Simulation summary

Crystal	Functional	Remark	Energy change on exchange with a surface atom [eV]
Ru_1 on Pt(100)	r2SCAN+rVV10	-	0.028
a single Ru adatom on Ta(110) with Cr in a quarter of its top layer	PBEsol	the added element's arrangement is assumed	0.371
W monomer on a pseudomorphic Pd monolayer supported on W(110)	r2SCAN+rVV10	the added element's arrangement is assumed	-2.650
single adsorbed tungsten atom on (100)-oriented copper strained 1.5% in biaxial tension	r2SCAN+rVV10	functionals disagree on its spin	-1.329
a single Rh adatom on two layers of pseudomorphic Co on Rh(111)	PBEsol	it's partly embedded in the top layer; the added element's arrangement is assumed	-0.138
single Ru adatom on 1 ML pseudomorphic Ag/Mo(110)	r2SCAN+rVV10	the clean slab's structure differs between functionals; the added element's arrangement is assumed	-2.901
single Mo adatom on Ru(0001) with Sb in a quarter of its top layer	PBEsol	the added element's arrangement is assumed	-2.663